When YNbN2 (space group P6_3/mmc) (temperature: 300) is calculated with Boltzmann equation in r2SCAN (remark: without scattering by electrons), the mean lattice thermal conductivity at 300 K by the Boltzmann equation in r2SCAN is 80.84 W/(m K), the lattice thermal conductivity in its worst direction at 300 K by the Boltzmann equation in r2SCAN is 57.17 W/(m K) and the ratio of the best direction's lattice thermal conductivity to the worst's at 300 K by the Boltzmann equation in r2SCAN is 1.62. We ran r2SCAN+rVV10 on AcBi2 (space group Cmcm) and found that its net magnetic moment is 0.0 μB/atom. When titanium(II) selenide (space group R-3m) is calculated with r2SCAN, the formation energy is -1.2 eV/atom. Experimentally, TiSe (phase not stated) has a formation enthalpy of -222 kJ/mol (298.15 K, provisional value, uncertainty 42 kJ/mol, phase homogeneity range uncertain, calorimetry). When MnV2F6 (space group C2/m) is calculated with r2SCAN+U, the shear modulus is 21 GPa and the Young's modulus is 56 GPa. When MgZn4S5 (space group I-4) is calculated with r2SCAN, the volume is 20 Å³/atom. We ran r2SCAN+rVV10 on lead palladium oxide (space group Pccm) and found that its bulk modulus is 100 GPa. We ran r2SCAN on Na2PdAu3 (space group R-3m) and found that its calculated band gap is 0.0 eV. We ran r2SCAN on Na3LiBe2F8 (space group C2/m) and found that its net magnetic moment is 0.0 μB/atom. We ran HSE06 on AgAuAs2Te2 (space group Cc) and found that its calculated band gap is 0.9 eV. When stannite CCdTS (space group I-42m) is calculated with HSE06, the complexity factor of the electrons in HSE06 is 0.9, the electron mass in HSE06, in the lightest direction is 0.15 mₑ, the electron mass in HSE06, in the heaviest direction is 0.18 mₑ, the least vertical distance from the electrons' band to the next, near its edge, in HSE06 is 1.85 eV, the assured complexity factor of the electrons in HSE06 is 0.9 and the assured density-of-states mass of the electrons in HSE06 is 0.16 mₑ. We ran r2SCAN on BaSiC (space group F-43m) and found that its density is 4.01 g/cm³, its energy above competing phases is 690 meV/atom, its cohesive energy is 4.46 eV/atom and its states at Fermi level is 0.24 per eV per atom. When CsTlBa2V2O8 (space group P2_1) is calculated with r2SCAN, the formation energy is -2.7 eV/atom.